- Fe (Im-3m), interstitial B, ferromagnetic, most stable site, B next to 6 Fe, B taken from B2H6 with release of H2: RPBE (remark: this method missed its lab check on heats of solution) solution energy (without zero-point energy) 0.86 eV, solution energy (with zero-point energy) 0.55 eV
- RuTi (Pm-3m, no. 221), La(Ti) center, chemical-potential range limited by precipitation of the pure elements or by vacancies forming spontaneously, without other compounds as competing phases: RPBE on r2SCAN geometries (remark: not checked against measurements) solution energy (Ru-rich, La from bulk La) 1.99 eV, solution energy (Ti-rich, La from bulk La) 3.47 eV
- vanadium nitride (P-6m2, no. 187), Si(N) center, chemical-potential range limited by precipitation of the pure elements or by vacancies forming spontaneously, without other compounds as competing phases: optB86b-vdW on r2SCAN geometries (remark: not checked against measurements) solution energy (V-rich, Si from bulk Si) 4.02 eV, solution energy (N-rich, Si from bulk Si) 6.76 eV
- amorphous phase of Ga2O3, one Ar atom, energetically preferred site in one glass model, centered 1.49 Å from the nearest atom of the unperturbed network, closest approach Ar–O at 2.67 Å: r2SCAN on r2SCAN+rVV10 geometries (remark: not checked against measurements; a learned potential made the glass; bonds of the glass change) solution energy (from the free gas, negative if bound) 1.77 eV